W$_2$LaSiGeC in P4mm was studied in DFT (r2SCAN), where its DOS within ~0.2 eV of E$_F$ equals 0.364 states/eV per atom, its Voigt–Reuss–Hill shear modulus equals 116.0 GPa, its Young's modulus (Voigt–Reuss–Hill average) equals 286.3 GPa, its elastic stiffness coefficient c$_{11}$ equals 416.9 GPa, its elastic stiffness coefficient c$_{12}$ equals 83.24 GPa and its elastic stiffness coefficient c$_{13}$ equals 88.10 GPa.
Co4PtPd2Ni3 in P4mm was studied in hybrid DFT (HSE06) (remark: doubtful: the run may have ended in a false, metastable or unconverged electronic or spin state), where its DOS within ~0.2 eV of E$_F$ equals 0.466 states/eV per atom, its spin polarisation in the vicinity of the Fermi level equals -51.73 % and its maximum local spin moment equals 2.245 μ_B.
Mn3Al in P63/mmc (on the lattice of Mn3Ga) was studied in hybrid DFT (HSE06), where its DOS within ~0.2 eV of E$_F$ equals 0.315 states/eV per atom, its spin polarisation in the vicinity of the Fermi level equals -47.09 % and its maximum local spin moment equals 3.289 μ_B.
BaVCoP2 in I-4m2 was studied in LAK, where its DOS within ~0.2 eV of E$_F$ equals 0.383 states/eV per atom, its spin polarisation in the vicinity of the Fermi level equals -14.39 % and its maximum local spin moment equals 1.450 μ_B.